Calculated properties

PbxSn1−xS (x = 0.745) (Fm-3m, no. 225), randomly mixed alloy / r2SCAN+rVV10 / formation enthalpy: -0.61 eV per atom
Sr6CaSnB6O18 (R-3, no. 148) / r2SCAN meta-GGA / formation enthalpy: -2.96 eV per atom
Pd1−xAlx (x = 0.508) (Fm-3m, no. 225), randomly mixed alloy / r2SCAN meta-GGA / formation enthalpy: -0.65 eV per atom
Ba4PtTi2O10 (Cmce) / r2SCAN meta-GGA / formation enthalpy: -2.90 eV per atom
chalcopyrite CuAlSe2 (I-42d) / r2SCAN meta-GGA / formation enthalpy: -0.75 eV per atom
SnPt2Y (P63/mmc, no. 194) / r2SCAN meta-GGA / formation enthalpy: -1.08 eV per atom
ScxY1−xVO4 (x = 0.75) (I41/amd, no. 141), randomly mixed alloy / r2SCAN meta-GGA / formation enthalpy: -3.17 eV per atom
ordered Hg0.25Cd0.75Te (P-4m2, no. 115) / r2SCAN+rVV10 / formation enthalpy: -0.42 eV per atom
ZnSiAs1.25P0.75 (I-42d), random alloy / r2SCAN meta-GGA / formation enthalpy: -0.32 eV per atom
strontium chromium rhenium oxide (Fm-3m, no. 225) / r2SCAN meta-GGA / formation enthalpy: -2.61 eV per atom
ZrxW1−xS2 (x = 0.762) (P-3m1, no. 164), randomly mixed alloy / r2SCAN+rVV10 / formation enthalpy: -1.47 eV per atom
body-centered cubic molybdenum / r2SCAN meta-GGA / formation enthalpy: 0.00 eV per atom
W1−xCrx (x = 0.5) (Im-3m, no. 229), randomly mixed alloy / r2SCAN meta-GGA / formation enthalpy: 0.17 eV per atom
Ni2.167Mn0.833V2O8 (Cmce, no. 64), randomly mixed alloy / r2SCAN+U / formation enthalpy: -2.00 eV per atom
Fe1−xMox (x = 0.25) (Im-3m, no. 229), randomly mixed alloy / r2SCAN meta-GGA / formation enthalpy: 0.12 eV per atom
Ni0.375Mg0.625O (Fm-3m), random alloy / r2SCAN+U / formation enthalpy: -2.37 eV per atom
Eu2PI (R-3m, no. 166) / r2SCAN+rVV10 / formation enthalpy: -1.68 eV per atom
Zr2Se0.25S0.75 (Pnnm, no. 58), randomly mixed alloy / r2SCAN meta-GGA / formation enthalpy: -1.20 eV per atom
Ag3CrF7 (Cm) / r2SCAN+U / formation enthalpy: -1.90 eV per atom
Ta5Si1.5Ga1.5 (I4/mcm), random alloy / r2SCAN meta-GGA / formation enthalpy: -0.53 eV per atom
NiSr4 (Cmce, no. 64) / r2SCAN+rVV10 / formation enthalpy: 0.04 eV per atom
MoTeS (P63mc, no. 186) / r2SCAN+rVV10 / formation enthalpy: -0.59 eV per atom
HfOsP (P-62m) / r2SCAN meta-GGA / formation enthalpy: -0.95 eV per atom
Gd0.125Bi0.875VO4 (I41/amd), random alloy / r2SCAN meta-GGA / formation enthalpy: -2.26 eV per atom